| Crystal | Case | Theory | Remark | E_seg,min (from a substitutional site in bulk TiSi2, negative if bound) [eV] |
|---|---|---|---|---|
| Ag replacing Ti at the (113) twin boundary in C54-phase TiSi2 | A = 0.72 nm² per solute, unit cell set with c > b > a | GGA-PBEsol | not checked against measurements | -1.52 |